Computed values

DD-PBE0 on r2SCAN geometries gives interstitially incorporated Ga in amorphous Si4O5N2 (charge +2, Fermi level at mid-gap, mean over cells' lowest sites) (remark: not checked against measurements; a learned potential made the glass; charge or spin leaves the guest in some cells) a solution energy relative to a free gallium atom of -0.22 eV.
HSE06 predicts that the P_Si–O_i pair in 4H-SiC (4H polytype, charge 0, spin 1/2, on the hexagonal site of Si, about Cs symmetry, nucleus: C with 1 P at 1.81 Å and 3 Si at 1.90 Å, 1.81 Å from the atom with the most spin, mean of 2 alike) (remark: this charge is never the stable one) has a ¹³C Fermi contact term a of 56.7 MHz, a b(¹³C) (where A∥ = a + 2b) of 3.33 MHz, a Voronoi atomic spin population ρ of 0.055 electrons, a l = 0 projected spin population in the atom's PAW sphere of 0.007 electrons and a p-projected spin magnetization within the atom's PAW sphere of 0.014 electrons.
scalar-relativistic r2SCAN predicts that an isolated system of one neutral iron atom and one neutral lead atom (lowest electronic state found, head-on collision, by centre-of-mass energy) (remark: not checked against measurements; lacks spin-orbit coupling, which matters here) has a classical turning point at 1 eV of 1.955 Å, a classical turning point at 3 eV of 1.857 Å, a classical turning point at 10 eV of 1.660 Å, a classical turning point at 30 eV of 1.429 Å and a classical turning point at 100 eV of 1.150 Å.
r2SCAN predicts that an O atom (bonded to 2 In, 1 Ga and 1 Zn at 1.85 to 2.26 Å) in amorphous InGaZnO4 of low density (4.75 g/cm³) (defect-free, quenched sample 8) (remark: such values missed their lab check; a learned potential made the glass) has a ¹⁷O quadrupole coupling constant (C_Q) of 3.50 MHz and a η_Q of 0.31.
optB88-vdW//rev-vdW-DF2 predicts that the reaction CH2CHC(O)CHCHCCH* → CHCHC(O)CHCHCCH* + H* on Mo(110) (remark: not checked against measurements) has a Δ_rE for separately adsorbed species of -0.57 eV.
HSE06 gives a C_O center in m-ZrO2 (charge +2, spin 1, on the O site with 3 Zr at a mean 2.09 Å, about C1 symmetry, nucleus: Zr with 6 O at 2.09 to 2.26 Å and 1 C at 2.37 Å, 2.37 Å from the atom with the most spin) (remark: this charge is never the stable one; the ground state is unsure; the isotropic part is numerically unsure by about 3 MHz; the isotropic part lacks core polarization) an isotropic component of the ⁹¹Zr hyperfine tensor of -37.3 MHz.
optB88-vdW//rev-vdW-DF2 predicts that Co(acac)3 adsorbed on Si-terminated CoSi2(111) (acac: acetylacetonate) (remark: the same calculation in rev-vdW-DF2 missed its lab check) has a binding energy to the surface (negative if bound) of -1.08 eV and a formation energy referenced to solid Co and gas-phase CH4, H2O and H2 of 14.23 eV.
r2SCAN gives a Zn atom (neighbours O at 1.90, 1.95 and 2.09 Å; nearest metal Zn at 2.82 Å; 1.38 Å from the defect) at an O vacancy holding one H (charge 0; as H on metal; the missing O was bonded to 1 Ga and 3 Zn; nearest metals Zn at 1.4 Å, Ga at 1.8 Å, Ga at 3.2 Å, Zn at 3.4 Å and Ga at 3.6 Å) in amorphous oxide with a metal composition of In:Ga:Zn = 1:3:2 (remark: not checked against measurements; a learned potential made the glass; the isotropic part lacks core polarization; this form is never the stable one in HSE06) a zinc-67 isotropic hyperfine constant of 152 MHz, a ⁶⁷Zn hyperfine tensor eigenvalue closest to zero of 144 MHz, a ⁶⁷Zn hyperfine coupling A_yy (intermediate-magnitude principal value) of 146 MHz and a zinc-67 principal hyperfine parameter A of largest magnitude of 166 MHz.